Relaxed structures from a DFT study of Mg on Si's site next to interstitial O in SiC (P63mc); 4H polytype, on the quasi-cubic site of Si

They can include metastable forms, forms that only their symmetry keeps from distorting, and reference structures, such as a clean host or a free molecule. Many lattices were held, and may come from another functional. Learned potentials proposed many of the starting structures, and made any amorphous part.

A supercell with the defect (80 C, 1 Mg, 1 O and 79 Si atoms, charge +1, net moment 1 μB), relaxed in HSE06:
161
Lattice="-6.1558 10.6622 0 7.6948 -2.6655 -10.0772 -12.3116 -5.3311 0" pbc="T T T"
Si -0.036 -5.346 -10.062
Si 1.534 -2.601 -10.073
Si -9.227 0 -10.074
Si -3.071 -0.019 -10.068
Si 0.026 -0.003 -10.064
Si -7.712 2.656 -10.073
Si 1.551 2.671 -10.07
Mg -3.071 5.604 -10.065
Si -4.777 2.534 -9.92
Si -1.383 2.557 -9.926
C -6.157 -5.33 -8.194
C -3.079 -5.333 -8.194
C -7.699 -2.668 -8.194
C -4.616 -2.66 -8.197
C -1.53 -2.669 -8.195
C 1.549 -2.68 -8.191
C 4.616 -2.677 -8.201
C -9.236 -0.002 -8.184
C -6.172 -0.005 -8.191
C -3.07 0 -8.19
C 0.014 -0.011 -8.178
C 3.079 -0.005 -8.192
C -10.777 2.663 -8.193
C -7.704 2.66 -8.184
C 1.541 2.661 -8.18
C -6.153 5.319 -8.185
C -0.006 5.326 -8.187
C -4.66 2.621 -8.084
C -1.499 2.627 -8.087
C -3.088 5.263 -8.028
Si -4.622 -6.224 -7.572
Si -6.16 -3.554 -7.577
Si -3.076 -3.553 -7.578
Si 0.004 -3.563 -7.56
Si -7.706 -0.898 -7.559
Si -4.622 -0.878 -7.581
Si -1.531 -0.896 -7.556
Si 1.551 -0.901 -7.551
Si 4.614 -0.899 -7.572
Si -9.246 1.774 -7.556
Si 3.08 1.771 -7.561
Si -7.701 4.438 -7.56
Si 1.535 4.442 -7.554
Si -0.003 7.103 -7.561
Si 0.038 1.749 -7.5
Si -6.2 1.751 -7.507
Si -3.077 1.757 -7.514
Si -4.633 4.42 -7.508
Si -1.527 4.428 -7.519
Si -3.07 7.084 -7.546
C -7.703 -6.225 -5.677
C -9.237 -3.56 -5.668
C -6.157 -3.546 -5.687
C -3.078 -3.544 -5.687
C -10.773 -0.89 -5.658
C -7.699 -0.89 -5.665
C -1.538 -0.885 -5.664
C 1.541 -0.895 -5.658
C -4.619 -0.844 -5.706
C -12.313 1.777 -5.661
C -9.241 1.779 -5.659
C -10.775 4.443 -5.677
C -7.695 4.445 -5.669
C -6.152 7.105 -5.669
C -3.076 7.108 -5.65
C -6.18 1.782 -5.636
C -3.078 1.79 -5.641
C 0.014 1.766 -5.626
C -4.638 4.436 -5.623
C -1.524 4.437 -5.629
Si -6.17 -5.334 -5.09
Si -7.702 -2.67 -5.061
Si -1.531 -2.666 -5.054
Si -4.617 -2.61 -5.132
Si -6.164 0.013 -5.053
Si -9.228 5.334 -5.086
Si -10.765 -2.665 -5.028
Si -12.305 0.003 -5.028
Si -9.236 0.001 -5.041
Si -3.075 0.017 -5.049
Si 0.005 -0.009 -5.025
Si 3.078 -0.002 -5.042
Si -10.777 2.668 -5.043
Si -7.709 2.674 -5.031
Si -4.628 2.667 -5.019
Si -1.528 2.668 -5.02
Si -6.162 5.335 -5.026
Si -3.078 5.326 -5.035
Si -4.615 7.994 -5.035
Si -1.537 7.996 -5.04
C -4.612 -2.567 -3.27
C -7.706 -2.671 -3.173
C -6.16 0.036 -3.175
C -3.073 0.035 -3.176
C -12.31 5.34 -3.185
C -9.24 5.349 -3.179
C -7.685 7.996 -3.172
C -9.226 -5.329 -3.147
C -10.77 -2.662 -3.143
C -12.306 0.01 -3.142
C -9.232 0.006 -3.149
C 0.003 -0.002 -3.14
C -13.845 2.675 -3.148
C -10.772 2.675 -3.144
C -7.705 2.689 -3.145
C -4.621 2.677 -3.138
C -1.533 2.676 -3.139
C -6.169 5.342 -3.137
C -3.079 5.338 -3.145
C -4.615 7.998 -3.148
Si -10.776 6.312 -2.864
Si -6.184 -1.738 -2.603
Si -3.036 -1.726 -2.554
Si -10.77 -4.441 -2.519
Si -7.688 -4.439 -2.529
Si -12.307 -1.768 -2.518
Si -9.235 -1.773 -2.525
Si -13.85 0.892 -2.522
Si -10.769 0.894 -2.518
Si -7.699 0.908 -2.532
Si -4.61 0.902 -2.53
Si -1.531 0.904 -2.518
Si -15.389 3.555 -2.522
Si -12.307 3.56 -2.527
Si -9.242 3.571 -2.525
Si -6.157 3.566 -2.515
Si -3.075 3.562 -2.517
Si -7.704 6.236 -2.52
Si -4.618 6.225 -2.518
Si -6.151 8.885 -2.514
O -10.805 6.706 -1.215
C -6.407 -1.62 -0.747
C -2.887 -1.641 -0.732
C -10.767 -4.441 -0.624
C -12.302 -1.761 -0.625
C -9.249 -1.778 -0.627
C -13.854 0.879 -0.626
C -10.766 0.889 -0.623
C -7.708 0.912 -0.633
C -4.605 0.899 -0.632
C -1.507 0.938 -0.626
C -12.321 3.511 -0.621
C -9.223 3.529 -0.62
C -15.383 3.553 -0.625
C -6.151 3.563 -0.619
C -3.075 3.56 -0.623
C -13.834 6.207 -0.615
C -7.708 6.224 -0.612
C -4.616 6.224 -0.621
C -6.125 8.881 -0.62
C -10.783 5.823 -0.252
Si -10.786 -2.67 -0.003
Si -13.84 -2.644 -0.005
Si -12.309 0.004 -0.006
Si -9.233 -0.001 -0.002
Si -3.031 0.032 -0.026
Si 0.001 -0.001 -0.007
Si -13.878 2.636 0
Si -4.608 2.673 -0.003
Si -3.084 5.327 -0.004
Si -7.689 8.024 -0.008

A supercell with the defect (80 C, 1 Mg, 1 O and 79 Si atoms, charge +1, net moment 3 μB), relaxed in HSE06:
161
Lattice="-6.1558 10.6622 0 7.6948 -2.6655 -10.0772 -12.3116 -5.3311 0" pbc="T T T"
Si -6.128 -5.253 -10.064
Si 1.495 -2.679 -10.074
Si 3.062 0.064 -10.065
Si -10.726 2.654 -10.067
Si 1.544 2.678 -10.074
Si 0.012 5.306 -10.069
O 4.633 -1.864 -8.581
C -3.082 -5.329 -8.188
C -6.101 -5.204 -8.178
C -1.537 -2.665 -8.188
C 1.556 -2.67 -8.187
C -7.694 -2.635 -8.186
C -4.591 -2.62 -8.188
C -9.238 0.01 -8.187
C -6.155 0.003 -8.188
C -3.068 0.007 -8.192
C 0.008 -0.009 -8.188
C 3.034 0.111 -8.181
C -4.631 2.635 -8.19
C -1.539 2.648 -8.189
C -10.792 2.672 -8.18
C -7.697 2.668 -8.189
C 1.531 2.676 -8.19
C -3.114 5.24 -8.185
C -6.158 5.326 -8.189
C 0.028 5.254 -8.181
C -1.541 7.566 -7.989
Si -0.007 -3.558 -7.558
Si -3.076 -3.547 -7.557
Si -7.696 -0.869 -7.559
Si -4.603 -0.862 -7.555
Si -1.539 -0.888 -7.559
Si 1.549 -0.883 -7.552
Si -9.23 1.784 -7.552
Si -6.165 1.768 -7.557
Si -3.079 1.77 -7.559
Si 0.002 1.77 -7.56
Si -7.7 4.444 -7.558
Si -4.645 4.393 -7.558
Si -1.541 4.41 -7.553
Si -4.623 -6.2 -7.546
Si -6.123 -3.463 -7.547
Si 4.623 -0.557 -7.547
Si 3.056 1.848 -7.544
Si 1.554 4.418 -7.548
Si -3.189 6.961 -7.497
Si 0.106 6.969 -7.491
C -7.693 -6.217 -5.711
C -3.083 -3.554 -5.664
C -9.233 -3.547 -5.655
C -6.158 -3.539 -5.66
C -10.769 -0.898 -5.655
C -7.701 -0.887 -5.667
C -4.614 -0.881 -5.655
C -1.541 -0.888 -5.66
C 1.545 -0.898 -5.665
C -9.233 1.777 -5.66
C -6.161 1.774 -5.664
C -3.078 1.775 -5.66
C 0.003 1.774 -5.665
C -10.775 4.441 -5.658
C -7.7 4.442 -5.663
C -4.627 4.434 -5.666
C -1.54 4.443 -5.66
C -6.16 7.105 -5.667
C -12.281 1.751 -5.621
C -3.11 7.076 -5.625
Si -6.165 -0.002 -5.051
Si 0.007 -0.006 -5.054
Si -4.621 2.665 -5.052
Si -1.537 2.668 -5.053
Si -1.54 7.979 -5.077
Si -6.148 -5.323 -5.042
Si -10.772 -2.668 -5.031
Si -7.696 -2.656 -5.032
Si -4.617 -2.66 -5.04
Si -1.539 -2.668 -5.047
Si -12.305 -0.02 -5.018
Si -9.234 0 -5.036
Si -3.076 0.003 -5.031
Si 3.073 0.002 -5.043
Si -10.759 2.666 -5.021
Si -7.694 2.666 -5.039
Si -9.233 5.333 -5.039
Si -6.16 5.328 -5.043
Si -3.088 5.307 -5.021
Si -4.63 7.99 -5.024
C -9.226 -5.335 -3.158
C -4.627 -2.673 -3.161
C -6.174 -0.011 -3.171
C 0.019 -0.011 -3.171
C -13.852 2.667 -3.176
C -4.618 2.683 -3.17
C -1.535 2.685 -3.168
C -12.317 5.327 -3.159
C -9.234 5.331 -3.151
C -6.156 5.334 -3.156
C -7.686 7.991 -3.165
C -10.773 -2.668 -3.144
C -7.697 -2.666 -3.146
C -12.31 -0.001 -3.14
C -9.239 -0.001 -3.149
C -3.077 0.002 -3.098
C -10.768 2.669 -3.141
C -7.696 2.664 -3.15
C -3.08 5.325 -3.139
C -4.62 7.996 -3.142
Si -4.667 0.914 -2.567
Si -1.489 0.916 -2.571
Si -10.762 -4.445 -2.525
Si -7.692 -4.443 -2.523
Si -12.303 -1.77 -2.519
Si -9.234 -1.776 -2.517
Si -6.157 -1.781 -2.524
Si -3.078 -1.826 -2.525
Si -13.85 0.892 -2.526
Si -10.771 0.892 -2.519
Si -7.703 0.887 -2.523
Si -15.386 3.551 -2.526
Si -12.314 3.551 -2.528
Si -9.231 3.556 -2.517
Si -6.161 3.561 -2.531
Si -3.077 3.554 -2.523
Si -10.776 6.211 -2.523
Si -7.694 6.217 -2.525
Si -4.619 6.219 -2.519
Si -6.157 8.882 -2.523
C -4.869 1.042 -0.724
C -1.271 1.054 -0.724
C -9.234 8.68 -0.679
C -10.739 -4.441 -0.626
C -9.231 -1.777 -0.621
C -6.154 -1.782 -0.626
C -12.282 -1.739 -0.628
C -13.851 0.897 -0.628
C -10.77 0.899 -0.626
C -7.726 0.887 -0.624
C -12.316 3.543 -0.631
C -15.385 3.554 -0.627
C -9.233 3.553 -0.624
C -6.177 3.577 -0.637
C -3.074 3.566 -0.62
C -13.843 6.216 -0.627
C -10.789 6.187 -0.629
C -7.689 6.198 -0.631
C -4.617 6.225 -0.622
C -6.156 8.885 -0.622
Mg -3.074 0.046 -0.284
Si -10.764 -2.663 0
Si -7.696 -2.672 -0.002
Si -15.388 0.02 0.001
Si -12.305 0.032 0
Si -9.251 -0.003 0.001
Si -16.925 2.668 -0.001
Si -13.851 2.666 -0.002
Si -10.772 2.67 -0.004
Si -7.702 2.662 -0.001
Si -15.371 5.324 0
Si -12.32 5.309 -0.003
Si -9.238 5.323 -0.003
Si -10.788 7.956 0.001
